First-principles data

Crystal; Symmetry; Method; Remark; Magnetic moment [μB per atom]
SnMn3; P63/mmc; vdW-DF-cx; in its own antiferromagnetic order; 0.00